DFT results

At the r2SCAN level, rhombohedral GaAl4AsSb4 (R3m) (-3% (0001) biaxial strain) (remark: without LO-TO splitting) shows a highest-frequency Γ mode without LO–TO splitting of 372 cm⁻¹.